r²SCAN+rVV10 run on Sr7Y2O10 in R-3m finished: bulk elastic modulus = 109 GPa
HSE06 with spin-orbit coupling where it matters, at 300 K run on K6NaMg7H8F13 in P4mm finished: hole density-of-states effective mass (HSE06) = 0.96 m₀
r²SCAN, at 0 K, by one route run on NdN in P63mc finished: spontaneous polarization Ps = 30.5 μC cm⁻²
DFT (r2SCAN) run on BaW6Br11Cl3 in R3 finished: E_f = -1.0 eV per atom
r²SCAN+DMFT at 600 K with no U on the anions, paramagnetic, at long wavelengths run on VO in Cmcm, double counting: following, bands: r2scan, kelvin: 600, wavelength: 633 finished: DMFT refractive index n in the long-wavelength limit = 2.84
r²SCAN with the gap of HSE06, with independent particles run on SrLaRhTiO6 in P2_1, gap: HSE06, wavelength: 193, period: 100, width: 30, height: 150 finished: film n at 193 nm = 2.57, 193 nm k value of the film = 1.35
r²SCAN+rVV10 run on Y2AsSe in P4/mmm finished: bulk elastic modulus = 87 GPa
hybrid DFT (HSE06) run on Si3O6Se in Cm finished: calculated bandgap = 2.0 eV
vdW-DF3-opt2 run on Ba3Al2Si3 in Cmcm finished: mean atomic volume = 27 Å3/atom
DFT (r2SCAN) run on wolframite-type MgWO4 in P2/c finished: net magnetic moment μ = 0.0 Bohr magnetons per atom
r²SCAN, from the Fermi surface run on CsHf4Zr6As8Te4 in P2/m finished: average Drude plasma frequency = 3.01 eV
Boltzmann equation in PET-MAD, on a structure that the potential relaxed and DFT didn't run on BaSn2Ta4O13 in Cm, temperature: 300 finished: proportion of lattice thermal conductivity due to interband phonon tunnelling at 300 K (Boltzmann transport, machine-learned interatomic potential) = 38.35 %, MLIP-BTE ratio of four-phonon to total scattering for heat-conducting modes at T = 300 K = 14.4 %, Λ at κ_cum/κL = 0.5 (MLP-based phonon BTE, 300 K) = 2.4 nm, a-axis lattice thermal conductivity at 300 K (BTE, machine-learned potential) = 1.39 W/(m·K), κ_lat along the b axis at 300 K from the phonon Boltzmann equation with a machine-learned potential = 1.24 W/(m·K), phonon thermal conductivity along the c axis at 300 K from the BTE with an ML potential = 1.50 W/(m·K)
DFT (r2SCAN) run on Pb2HfTiO6 (01-12) in R3m (remark: perhaps lowered by a distortion) finished: surface energy = 1.0 J m⁻²
r²SCAN+U run on LaRhWO6 in C2/m (remark: without LO-TO splitting) finished: ω_max(Γ) = 969 1/cm
DFT (r2SCAN) run on V3W in Pm-3n finished: modulus of rigidity (G) = 13 GPa, tensile modulus = 38 GPa
r²SCAN+rVV10 run on CsSn2I5 in Cmmm finished: mean atomic volume = 44 Å3/atom